crystal & space group & system & theory & remark & result \\
\hline
SnGe & R-3m & - & PBE+D3 & doubtful & average DOS within approximately ±0.2 eV of the Fermi level 0.042 states/eV per atom \\
(010)-oriented ordered HfSi₀.₅Sn₀.₅ surface & P2₁/m & film thickness 7.8 Å & PBEsol & - & surface energy 1.64 J/m² \\
(010)-oriented ordered Ta₀.₂₅Nb₀.₇₅Ru surface & Cmmm & film thickness 5.9 Å & r2SCAN & - & WF 4.47 eV \\
(110)-oriented beta-platinum(II) iodide surface & P2₁/c & film thickness 10.3 Å & PBEsol & - & mean nearest-neighbour (NN) spacing 2.588 angstrom; extent of the slab's atomic coordinates along the surface normal 8.473 angstrom; shortest nearest-neighbor distance 2.529 angstrom \\